Simulation summary

Q: What does DFT (PBEsol) give for a (11-20)-oriented surface of CaAg2S2 (space group P-3m1) (10.3 Å thick film)?
A: The calculated band gap is 0.95 eV.